When polar orthorhombic ZrO₂ (space group 29) with cation-site Mn at 6.25% and compensating O vacancies on 3.12% of the O sublattice (zero stress, one Zr₃₀Mn₂O₆₂ special quasirandom structure (SQS)) is calculated with r²SCAN+rVV10, the ECN of Mn is 5.5, the mean bond distance of Mn to its bonded neighbours is 2.165 Å, the ECN of Zr is 6.6, the mean bond distance of Zr to its bonded neighbours is 2.139 Å, the ECN of O is 3.4 and the mean bond distance of O to its bonded neighbours is 2.139 Å.